Computed values

With LDA, we obtain for PbCdSr4P2As2 in Pm (remark: doubtful: the gap is so narrow that the bands may be inverted) an electron effective mass of 0.71 m0.